Calculated properties

- Y3P2Bi in P-3m1, under 1 GPa pressure: DFT-r2SCAN ΔV/V0 -1.242 %
- RbKCu2C4 in P-4m2, under 2 GPa pressure: DFT-HSE06 ΔV/V0 -10.54 %
- SbN9 in R-3, under 1 GPa pressure: HSE06+D3 (remark: doubtful: two programs disagree under rev-vdW-DF2) ΔV/V0 -6.338 %
- SNF3 in Pnma, under 6 GPa pressure: HSE06+D3 (remark: doubtful: two programs disagree under rev-vdW-DF2) ΔV/V0 -22.83 %
- C8H7NO2 in P21, under 1 GPa pressure: r2SCAN+D3(BJ) ΔV/V0 -8.641 %
- C3H12GaN in R3m, under 6 GPa pressure: HSE06+D3 ΔV/V0 -24.08 %
- hexagonal strontium nickelate, under 3 GPa pressure: DFT-HSE06 ΔV/V0 -2.714 %
- SrZrTeO6 in P312, under 3 GPa pressure: DFT-HSE06 ΔV/V0 -3.291 %